First-principles data

Crystal  Case  Method  Remark  m$_h$* (harmonic average over directions) [m_0]
cubic BaTiO$_3$  at a pressure of 8 GPa  optB88-vdW  doubtful  1.083